r2SCAN+rVV10 gives monoclinic Na3Mn2CrTe6 (C2/m) a Fermi-level density of states g(E_F) in the presence of SOC of 0.36 per eV per atom.

r2SCAN+rVV10 gives orthorhombic BaLaAgSeS2 (Cmcm) an E above hull of 22 meV/atom, a cohesive energy of the solid of 4.98 eV atom⁻¹ and a ρ_calc of 5.36 g/cm3.